Ru2B3 [P6_3/mmc, No. 194], (0001) slab, top layer a half layer of B, then Ru, B and B by r²SCAN => directionally averaged tensile surface stress 1.8 N/m